{"compound": "CsCu2F3", "space_group": "Cmcm", "method": "revTPSS", "remark": "doubtful", "direction-averaged hole mass mh (harmonic mean) [m_e]": 3.628}
{"compound": "SnBiInTe₄ (tin bismuth indium telluride)", "system": "two-dimensional structure, both in-plane lattice constants changed by +0.75%", "method": "GGA-PBE", "direction-averaged hole mass mh (harmonic mean) [m_e]": 0.247, "strain energy per atom [meV atom⁻¹]": 0.540, "mean in-plane stress (σxx + σyy)/2 (negative in compression) [N/m]": 0.658}